Calculations on Mg3STe2 (Imm2) with MS1 yield a computed direct band gap of 2.835 eV.
With optB88-vdW, we obtain for Bi2Te3-type diindium tritelluride (under uniaxial strain of +4.5% in the [11-20] direction) (remark: without LO-TO splitting) a highest phonon wavenumber at q = 0 (without LO–TO splitting) of 134 cm⁻¹.
With DFT-r2SCAN, we obtain for monoclinic Zn2Pb2SeS3 (Pm, #6) a lowest zone-center optical phonon frequency (negative if imaginary) of 42.65 cm⁻¹.
With DFT-HSE06, we obtain for tetragonal MgCd2HgSe4 (I-42m, #121) (+2.4% (001) biaxial strain, out-of-plane dimension fixed) a computed direct band gap of 1.379 eV, an elastic strain energy of 10.23 meV/atom and an average in-plane normal stress (+ tensile, − compressive) of 2.286 GPa.
With TASK, we obtain for Ba3BrCl5 (Amm2) a hole effective mass (harmonic mean over directions) of 3.068 m0.
Calculations on tetragonal ordered In0.375Ga0.625Sb (I-4m2, #119) with PET-OMat-S (machine-learned potential) yield a lattice thermal conductivity at room temperature, averaged over x, y and z of 8.767 W/(m·K), a lattice thermal conductivity κ_⊥ (normal to c) at room temperature of 8.732 W/(m·K), a lattice thermal conductivity parallel to c (300 K) of 8.837 W/(m·K) and a directionally averaged lattice thermal conductivity at room temperature without isotope scattering of 8.833 W/(m·K).
With r2SCAN+rVV10+SOC, we obtain for GaB4As2P2Sb (P1) an energy of mixing ΔE_mix (reference states: GaB4P4Sb and GaB4As4Sb, both in space group I-4) of 2.422 meV/atom.
With B3LYP, we obtain for monoclinic Si (elemental silicon) (C2/m, #12) ((001) in-plane biaxial strain of +3%) a computed E_g of 1.22 eV. Measurements on unstrained Si (diamond-type) find a band gap of 1.1 eV (indirect).